DFT results

According to rev-vdW-DF2, the band of the Si-Si stretch of SiH2 bonded to two Si (mixed with the Si-Si stretch of SiH3 bonded to Si; motion of the slab's own bonds; one mode per cell) at the reacting site after the step Si2H6(g) → Si2H5* + H* (at an adatom and the nearest rest atom (bare Si and bare Si)) on clean Si(111)-2×2 with adatoms (1.5 nm² surface cell) (remark: the product may have lower forms) has a harmonic frequency of 453 1/cm.

According to r2SCAN meta-GGA, the boron-hafnium pair (B(Si)–Hf(Si)) in β-silicon nitride (P6_3/m, no. 176) (charge 0, C1 but nearly Cs symmetry, local vibrational mode: the 2nd highest of 3, in a phonon gap) (remark: its lab check passed, but had no case like this; may lie within the host's longitudinal optical band) has a harmonic vibrational frequency of 773 1/cm, a harmonic LVM frequency for ¹⁰B instead of ¹¹B at the defect B site of 789 1/cm and a mode wavenumber in the harmonic approximation (one N 1.58 Å from the defect's B labelled as ¹⁵N rather than ¹⁴N) of 765 1/cm.